| Formula | Space group | Functional | Largest ωLO among the polar modes [1/cm] |
|---|---|---|---|
| lithium manganese arsenate (LiMnAsO4) | Pnma | r2SCAN+U and HSE06 | 901 |
| Sr2InWO6 | P2_1/c | r2SCAN+U and HSE06 | 746 |
| Ba5B4TeO14 | P4/mnc | r2SCAN | 1446 |
| Mg2ZnS3 | Cc | r2SCAN | 418 |